Calculated properties

Formula  Symmetry  Theory  Computed Eg^dir [eV]
I4KNaTl2  P2/m  rSCAN  3.171